First-principles data

rev-vdW-DF2 gives Co/Si-terminated CoSi$_{2}$(110) with one outermost Co atom replaced by Zr (Zr relaxes off the site) a height of Zr above the clean surface's top atoms of 0.90 Å, a displacement of Zr from the lattice site of 0.90 Å, a distance from Zr to the nearest Si of 2.67 Å, a Bader charge of Zr of 1.17 e and a largest displacement of a host atom of 0.27 Å.